DFT results

r²SCAN+rVV10 gives a free-standing (110) slab of nonpolar orthorhombic (Pbcn) Hf0.5Zr0.5O2 with 4 cation layers (pristine surface, alternating planes of hafnium and zirconium, indexed using lattice parameters 5.0, 5.7 and 5.2 Å) (remark: not checked against measurements) an ECN of cation layer 1 from each surface, averaged over the two sides of 5.3 and an ECN of cation layer 2 from each surface, averaged over the two sides of 5.9.
r²SCAN+rVV10 predicts that a free-standing (001) film of 6 cation layers cut from polar orthorhombic (Pca21) ZrO2 (polar axis c, at +3% biaxial strain, bare, faces named by its polarization as cut) (remark: not checked against measurements; the film left that phase as it relaxed, and what it became depends on the search) has a CN_eff (cation layer 1 from the polarization's positive face) of 5.1, a CN_eff (cation layer 2 from the polarization's positive face) of 6.6, a CN_eff (cation layer 3 from the polarization's positive face) of 6.6, a CN_eff (cation layer 4 from the polarization's positive face) of 6.6, a CN_eff (cation layer 5 from the polarization's positive face) of 6.6 and a CN_eff (cation layer 6 from the polarization's positive face) of 5.1.
r²SCAN+rVV10 gives a free-standing (101) film of 12 cation layers cut from non-polar orthorhombic (Pbcn) HfO2 (indexed on a 4.9 × 5.7 × 5.2 Å cell, bare) (remark: not checked against measurements) an ECN of cation layer 1 from each surface, averaged over the two sides of 5.0, an ECN of cation layer 2 from each surface, averaged over the two sides of 5.4, an ECN of cation layer 3 from each surface, averaged over the two sides of 5.7, an ECN of cation layer 4 from each surface, averaged over the two sides of 5.9, an ECN of cation layer 5 from each surface, averaged over the two sides of 5.9 and an ECN of cation layer 6 from each surface, averaged over the two sides of 5.9.